Computed values

Within r2SCAN meta-GGA, a Si dangling-bond site backed by three N and substituted with B, near the interface of Si3N4 on the polar orientations of GaN (amorphous Si3N4 on GaN(000-1) (N face), interface no. 2, 5.1 Å from the interface into the Si3N4) (remark: one site in one model; shallow levels aren't counted) is found to have a q (E_VBM ≤ EF ≤ E_CBM, GaN) of 0.00 e.